Simulation summary

When thermal ALD of Mo on Mo(110) from MoOCl3, then CH3CH2I, then H2 (doses: 10 Pa for 2 s then 100 Pa for 10 s then 100 Pa for 10 s, with 5 s purges) is calculated with a mean-field microkinetic model on optB88-vdW//rev-vdW-DF2 (worse than guessing on published processes) (remark: this model missed its lab check; saturation is unsure, as dense layers rebuild the surface; self-limited growth; growth that counts as self-limited may still rise with the dose), the net Mo atom uptake per ALD cycle at 400 °C is 0.39 atoms/nm².